- LaAu4 (I4/mmm, #139): r2SCAN+SOC formation energy from the elements -0.63 eV atom⁻¹
- BeZnGe2Sb3P (P1, #1): SG4 (remark: doubtful: it includes the strain energy of another functional's geometry) formation energy from the elements 0.04 eV atom⁻¹
- TaAuZn4 (P6/mmm, #191): SevenNet-0 (machine-learned potential) formation energy from the elements -0.13 eV atom⁻¹
- YCu2GeP (I4mm, #107): LAK (remark: doubtful: it includes the strain energy of another functional's geometry) formation energy from the elements -0.53 eV atom⁻¹
- FeGaPb (F-43m): r2SCAN-L (remark: not the ground state) formation energy from the elements 0.28 eV atom⁻¹
- NbPdSi (I4mm, #107): AM05 formation energy from the elements -0.51 eV atom⁻¹
- BSi2As (I-42d): LDA (remark: doubtful: it includes the strain energy of another functional's geometry) formation energy from the elements -0.06 eV atom⁻¹
- BaAu2SnTe2Se2 (C2, #5): rSCAN (remark: doubtful: it includes the strain energy of another functional's geometry) formation energy from the elements -0.72 eV atom⁻¹